Simulation summary

[r2SCAN+rVV10] unsupported (101) thin film of polar orthorhombic HfO2 (space group Pmn21) with a thickness of 6 metal-atom layers, Miller indices based on a 3.4 × 5.1 × 3.8 Å unit cell, unpassivated, surfaces named according to the polarization before relaxation (remark: not checked against measurements): energy of the parent bulk crystal relative to the bulk monoclinic (P21/c) phase = 109.9 meV per cation
[r2SCAN+rVV10] slab model of the tetragonal ZrO2 (100) surface (P42/nmc, free-standing, 4 cation layers), bare slab, Miller indices for a 3.6 × 3.6 × 5.2 Å cell (remark: not checked against measurements): energy of the parent bulk crystal relative to the bulk monoclinic (P21/c) phase = 60.9 meV per cation
[r2SCAN+rVV10] a free-standing (001) film of 6 cation layers cut from polar orthorhombic (Pca21) Hf0.5Zr0.5O2, polar axis c, Hf and Zr in alternate planes, with 1 × (O replaced by NH) on each face per 26 Å² cell, faces named by its polarization as cut (remark: not checked against measurements): energy of the parent bulk crystal relative to the bulk monoclinic (P21/c) phase = 39.3 meV per cation